1. the gas-phase dissociation MnCp(CO)(PF3) → MnCp(CO) + PF3: PBE0-D3(BJ)//ωB97X-D3(BJ) (remark: not checked against measurements; a ground state's spin is unsure) bond dissociation energy at 0 K 0.87 eV
2. gas-phase dissociation MgCpPh → MgCp + Ph: ωB97M-V//ωB97X-D3(BJ) (remark: not checked against measurements) bond dissociation energy at 0 K 3.27 eV
3. gas-phase dissociation MgCl(OSiMe3) → MgCl + OSiMe3: CCSD(T)//ωB97X-D3(BJ) (remark: not checked against measurements) bond dissociation energy at 0 K 5.11 eV
4. gas-phase dissociation Zr(NMe2)3(SMe) → Zr(NMe2)2(SMe) + NMe2: B2GP-PLYP-D3(BJ)//ωB97X-D3(BJ) (remark: not checked against measurements) bond dissociation energy at 0 K 3.97 eV